DFT results

We ran r2SCAN on HSE06 geometries on the point defect As_C in cubic diamond (C) (charge 0, spin 1/2, about C3v symmetry, nucleus: C with 4 C at 1.54 Å, 4.64 Å from the atom with the most spin, mean of 3 alike) (remark: the cell is far too small for this state; in a test radical the isotropic part was over 25% off the all-electron value) and found that its A_iso(¹³C) is 32.4 MHz and its axial component b of the carbon-13 hyperfine tensor (A∥ = a + 2b) is 0.28 MHz.

When F on C's site next to a vacancy of C in 4H-SiC (P63mc) (4H polytype, charge +2, spin 1/2, on the quasi-cubic site of C and the quasi-cubic site of C, about C1 symmetry, nucleus: C with 4 Si at 1.87 to 2.04 Å, 3.4 Å from the atom with the most spin, mean of 2 alike) is calculated with DD-PBE0 on HSE06 geometries, the A_iso(¹³C) is 35.4 MHz, the axial component b of the carbon-13 hyperfine tensor (A∥ = a + 2b) is 4.18 MHz and the site spin magnetisation (Voronoi-cell integration) is 0.044 electrons.